cubic YOF (space group F-43m, no. 216) by DFT-r2SCAN => Pugh's ratio B/G 2.10, longitudinal sound velocity 6.94 km/s, speed of sound (transverse waves) 3.74 km/s, mean sound velocity vm 4.18 km/s, Debye characteristic temperature 529 K, minimal lattice thermal conductivity (k_min) 1.5 W/mK
Au2Sb3 (space group R-3m) by r²SCAN+rVV10 (remark: metallic, and in good metals electrons carry most of the heat) => Pugh's ratio B/G 2.93, longitudinal sound velocity 3.24 km/s, speed of sound (transverse waves) 1.57 km/s, mean sound velocity vm 1.76 km/s, Debye characteristic temperature 182 K, minimal lattice thermal conductivity (k_min) 0.43 W/mK
Fe1 Mo1 P2 (space group P63/mmc, no. 194) by DFT-r2SCAN (remark: metallic, and in good metals electrons carry most of the heat) => Pugh's ratio B/G 1.43, longitudinal sound velocity 7.42 km/s, speed of sound (transverse waves) 4.47 km/s, mean sound velocity vm 4.94 km/s, Debye characteristic temperature 619 K, minimal lattice thermal conductivity (k_min) 1.6 W/mK
Mo3 Se6 Te2 W1 (space group P3m1, no. 156) by r²SCAN+rVV10 => Pugh's ratio B/G 1.40, longitudinal sound velocity 3.51 km/s, speed of sound (transverse waves) 2.13 km/s, mean sound velocity vm 2.35 km/s, Debye characteristic temperature 250 K, minimal lattice thermal conductivity (k_min) 0.55 W/mK
Ca3 Mg4 Sn4 (space group Immm, no. 71) by DFT-r2SCAN (remark: metallic, and in good metals electrons carry most of the heat) => Pugh's ratio B/G 1.46, longitudinal sound velocity 4.66 km/s, speed of sound (transverse waves) 2.79 km/s, mean sound velocity vm 3.09 km/s, Debye characteristic temperature 309 K, minimal lattice thermal conductivity (k_min) 0.64 W/mK
Rb4MgF6 (space group R-3c) by DFT-r2SCAN => Pugh's ratio B/G 1.82, longitudinal sound velocity 3.75 km/s, speed of sound (transverse waves) 2.11 km/s, mean sound velocity vm 2.35 km/s, Debye characteristic temperature 263 K, minimal lattice thermal conductivity (k_min) 0.63 W/mK
Al1 Ca2 O6 W1 (space group P21/c, no. 14) by r²SCAN+U => Pugh's ratio B/G 2.06, longitudinal sound velocity 7.29 km/s, speed of sound (transverse waves) 3.96 km/s, mean sound velocity vm 4.41 km/s, Debye characteristic temperature 591 K, minimal lattice thermal conductivity (k_min) 1.7 W/mK
Au1 Sc1 Si1 (space group P63mc, no. 186) by DFT-r2SCAN (remark: metallic, and in good metals electrons carry most of the heat) => Pugh's ratio B/G 1.93, longitudinal sound velocity 4.98 km/s, speed of sound (transverse waves) 2.76 km/s, mean sound velocity vm 3.07 km/s, Debye characteristic temperature 350 K, minimal lattice thermal conductivity (k_min) 0.86 W/mK
Ca2 Cu6 Ge5 (space group I4/mmm, no. 139) by DFT-r2SCAN (remark: metallic, and in good metals electrons carry most of the heat) => Pugh's ratio B/G 2.51, longitudinal sound velocity 4.76 km/s, speed of sound (transverse waves) 2.43 km/s, mean sound velocity vm 2.72 km/s, Debye characteristic temperature 317 K, minimal lattice thermal conductivity (k_min) 0.82 W/mK
MgZn2-type NdOs2 by DFT-r2SCAN (remark: metallic, and in good metals electrons carry most of the heat) => Pugh's ratio B/G 5.18, longitudinal sound velocity 4.08 km/s, speed of sound (transverse waves) 1.60 km/s, mean sound velocity vm 1.81 km/s, Debye characteristic temperature 203 K, minimal lattice thermal conductivity (k_min) 0.57 W/mK
Bi1 Ca2 O6 Rb3 (space group C2/m, no. 12) by DFT-r2SCAN => Pugh's ratio B/G 1.77, longitudinal sound velocity 4.96 km/s, speed of sound (transverse waves) 2.81 km/s, mean sound velocity vm 3.13 km/s, Debye characteristic temperature 363 K, minimal lattice thermal conductivity (k_min) 0.90 W/mK
Co1 O4 V1 (space group Cmcm, no. 63) by r²SCAN+U => Pugh's ratio B/G 1.66, longitudinal sound velocity 6.97 km/s, speed of sound (transverse waves) 4.03 km/s, mean sound velocity vm 4.47 km/s, Debye characteristic temperature 605 K, minimal lattice thermal conductivity (k_min) 1.7 W/mK
Mo1 Te4 V1 (space group P-6m2, no. 187) by r²SCAN+rVV10 => Pugh's ratio B/G 1.49, longitudinal sound velocity 3.15 km/s, speed of sound (transverse waves) 1.87 km/s, mean sound velocity vm 2.07 km/s, Debye characteristic temperature 209 K, minimal lattice thermal conductivity (k_min) 0.44 W/mK
herderite (CaBe(PO4)F) by DFT-r2SCAN => Pugh's ratio B/G 1.70, longitudinal sound velocity 7.46 km/s, speed of sound (transverse waves) 4.28 km/s, mean sound velocity vm 4.75 km/s, Debye characteristic temperature 635 K, minimal lattice thermal conductivity (k_min) 1.8 W/mK
Cu2 In1 Zr1 (space group P63/mmc, no. 194) by DFT-r2SCAN (remark: metallic, and in good metals electrons carry most of the heat) => Pugh's ratio B/G 2.12, longitudinal sound velocity 5.01 km/s, speed of sound (transverse waves) 2.70 km/s, mean sound velocity vm 3.01 km/s, Debye characteristic temperature 351 K, minimal lattice thermal conductivity (k_min) 0.89 W/mK
Sc2GeAt2 (space group R-3m) by r²SCAN+rVV10 => Pugh's ratio B/G 1.73, longitudinal sound velocity 2.93 km/s, speed of sound (transverse waves) 1.67 km/s, mean sound velocity vm 1.86 km/s, Debye characteristic temperature 179 K, minimal lattice thermal conductivity (k_min) 0.36 W/mK
Sc3TiCo4 (space group P4/mmm) by DFT-r2SCAN (remark: metallic, and in good metals electrons carry most of the heat) => Pugh's ratio B/G 1.57, longitudinal sound velocity 6.01 km/s, speed of sound (transverse waves) 3.53 km/s, mean sound velocity vm 3.91 km/s, Debye characteristic temperature 473 K, minimal lattice thermal conductivity (k_min) 1.2 W/mK
Ge2 Ho2 In1 (space group P4/mbm, no. 127) by DFT-r2SCAN (remark: metallic, and in good metals electrons carry most of the heat) => Pugh's ratio B/G 2.23, longitudinal sound velocity 3.70 km/s, speed of sound (transverse waves) 1.96 km/s, mean sound velocity vm 2.19 km/s, Debye characteristic temperature 231 K, minimal lattice thermal conductivity (k_min) 0.53 W/mK
Eu1 S3 Zr1 (space group Pnma, no. 62) by DFT-r2SCAN => Pugh's ratio B/G 1.72, longitudinal sound velocity 4.55 km/s, speed of sound (transverse waves) 2.61 km/s, mean sound velocity vm 2.90 km/s, Debye characteristic temperature 307 K, minimal lattice thermal conductivity (k_min) 0.69 W/mK
Na2MgAlF7 weberite by DFT-r2SCAN => Pugh's ratio B/G 1.58, longitudinal sound velocity 6.64 km/s, speed of sound (transverse waves) 3.89 km/s, mean sound velocity vm 4.31 km/s, Debye characteristic temperature 567 K, minimal lattice thermal conductivity (k_min) 1.6 W/mK
C1 Ta2 (space group Pnma, no. 62) by DFT-r2SCAN (remark: metallic, and in good metals electrons carry most of the heat) => Pugh's ratio B/G 1.72, longitudinal sound velocity 5.69 km/s, speed of sound (transverse waves) 3.26 km/s, mean sound velocity vm 3.62 km/s, Debye characteristic temperature 449 K, minimal lattice thermal conductivity (k_min) 1.2 W/mK
In5 Ni2 Zr4 (space group P2/m, no. 10) by DFT-r2SCAN (remark: metallic, and in good metals electrons carry most of the heat) => Pugh's ratio B/G 1.79, longitudinal sound velocity 4.75 km/s, speed of sound (transverse waves) 2.69 km/s, mean sound velocity vm 2.99 km/s, Debye characteristic temperature 326 K, minimal lattice thermal conductivity (k_min) 0.76 W/mK
Ni1 Sn3 Zr5 (space group P63/mcm, no. 193) by DFT-r2SCAN (remark: metallic, and in good metals electrons carry most of the heat) => Pugh's ratio B/G 1.83, longitudinal sound velocity 5.16 km/s, speed of sound (transverse waves) 2.90 km/s, mean sound velocity vm 3.23 km/s, Debye characteristic temperature 348 K, minimal lattice thermal conductivity (k_min) 0.80 W/mK
Al3BC3 (space group P63cm) by DFT-r2SCAN => Pugh's ratio B/G 2.38, longitudinal sound velocity 9.65 km/s, speed of sound (transverse waves) 5.01 km/s, mean sound velocity vm 5.60 km/s, Debye characteristic temperature 742 K, minimal lattice thermal conductivity (k_min) 2.2 W/mK